Calculations on La2AlLuO6 (Pm) (+2% uniaxial strain along [001]) with PET-OMat-S (machine-learned potential) yield an energy relative to the unstrained cell of 0.231 meV/atom and a uniaxial stress, positive in tension of 0.488 GPa.

Calculations on the magnesium scandium oxide Mg2Sc6O (Fm-3m, #225) (-3.6% biaxial strain in the (001) plane) with LDA yield a density of states within about 0.2 eV of the Fermi level of 1.235 states/eV per atom.

Calculations on TaRuGe (P-6m2) with HSE06 yield a bulk modulus of 246 GPa.

Calculations on Sr2Cr2O5 (Pmmm) (no spin) with PBEsol yield a theoretical band gap of 0.00 eV.

Calculations on WAl2Mo2C5 (R3m) with PET-OMAD-S (machine-learned potential) yield an elastic constant C44 of 75.49 GPa, a Poisson's ratio (Hill average) of 0.334, a longitudinal speed of sound in a polycrystal of 6.916 km/s, a transverse speed of sound in a polycrystal of 3.452 km/s and an elastic Debye temperature of 535.5 K.

With PBEsol, we obtain for Mo4Mn5CrCo2 intermetallic (C2/m, #12) a density of states within about 0.4 eV of the Fermi level of 1.139 states/eV per atom, a shear modulus (Hill average) of 144.6 GPa, a Young's modulus (Hill average) of 374.2 GPa, a Poisson's ratio (Hill average) of 0.293, a longitudinal speed of sound in a polycrystal of 7.181 km/s and a transverse speed of sound in a polycrystal of 3.882 km/s.

Calculations on NbCo2Pb (Fm-3m) (on the lattice of NbCo2Sn) with HSE06 yield a net moment of 0.75 μB/atom.

With r²SCAN, we obtain for MnNF (Pmn2_1, #31) (at 2 GPa) a net moment of 0.00 μB/atom.